- GaVO4 (gallium vanadate) in Cmcm, (110) face, on: cation: DFT-r2SCAN (remark: with the H2O and NH3 split) relative energy of adsorption ΔEad(H2O) − ΔEad(NH3) at a surface metal or metalloid ion -0.28 eV